Crystal  Symmetry  System  Theory  Computed band gap [eV]  expt.
orthorhombic CsHg₂Se₄Tl  No. 23  -  PBEsol+D3(BJ)  1.04  -
CaMg4La5  P4/mmm  -  HISS  0.00  -
WMoGe2Si2  P4/mmm  (110) surface, 6.9 Å film  HSE06  0.00  -
orthorhombic silver aluminate(100) slab  No. 33  film thickness 13.4 Å  r2SCAN+D3(BJ)-ATM  0.85  bulk AgAlO2 (orthorhombic β, Pna21): band gap = 2.95 eV
SrMgBiI  R-3m  sheet, 1 layer  HISS  2.11  -
Sb₂ScY  -  (001)-oriented film, ≈8-Å-thick layer, film plane {110} in the underlying cubic frame  PBEsol+SOC  0.00  -
monoclinic AlGa₃S₄Se₂  No. 8  -  DSH  4.22  -
hexagonal AlCu₂Hf(101̄0) slab  No. 194  film thickness 3.6 Å  BEEF-vdW  0.00  -
tetragonal NiY₂Zn  No. 123  -  HSE06  0.00  -
tetragonal CoCuPt(100) slab  No. 107  film thickness 4.0 Å  HSE06  0.00  -
CuAg5As2S8  C2  -  HSEsol  1.35  -
tetragonal Sn₂YZn(100) slab  No. 129  film thickness 6.5 Å  HSEsol  0.00  -
tetragonal Fe₃Mn₃Ni₄(110) slab  No. 123  film thickness 6.9 Å  HSE06  0.00  -
cubic CrH₆Sc₂(111) slab  No. 225  film thickness 15.0 Å  r2SCAN+rVV10  0.90  -
Mg3Hf2TiN6  -  (100) film, about 13 Å thick (on the ordered crystal's own axes), with Ca for the outermost Mg  HSE06  1.81  -
monoclinic Al₄As₆GaIn  No. 8  -  HSE06  1.85  -
tetragonal BrCl₅Cs₂Ge(100) slab  No. 107  film thickness 14.7 Å  HISS  3.82  -
tetragonal NiSiTh(110) slab  No. 109  film thickness 7.1 Å  PBEsol  0.00  -
orthorhombic CdO₂Zn(100) slab  No. 33  film thickness 11.8 Å  HISS  2.50  -
Ba2YS3  P-3m1  -  PBEsol  0.00  -
CuLa₃O₆  -  (110)-oriented film, thickness t ≈ 10 Å (ordered-cell indices)  HSEsol  2.11  -
monoclinic CoGe₄NbNi₃W₃  No. 6  -  HSE06  0.00  -
monoclinic Mg₄S₂SeSnTe₂  No. 6  -  HSE06  1.09  -
Cu₅Pt₆Sb  -  (001)-oriented film, around 12 Å in thickness, indices relative to the ordered structure's axes, outermost Cu exchanged for Ag  HSE06  0.00  -
hexagonal Ba₄GaGe₇  No. 187  -  vdW-DF-C09  0.00  -
trigonal AuCoIn₃(112̄0) slab  No. 156  film thickness 6.7 Å  HISS  0.00  -
orthorhombic AlGa₂Ir₆Zn₃  No. 65  -  PBEsol  0.00  -
monoclinic Cd₂Hg₅S₂Te₆Zn  No. 8  -  PBEsol+D3  0.00  -
magnesium diboride  -  (101̄1)-oriented film, around 11 angstroms thick, outermost magnesium swapped out for scandium  HSE06  0.00  -
orthorhombic Se₃TaTl(001) slab  No. 62  film thickness 22.1 Å  HISS  1.16  -
tetragonal AgAuBaMg₂  No. 107  -  PBEsol  0.00  -
Zr2CoNiPd2Ge3  Amm2  -  HSE12s  0.00  -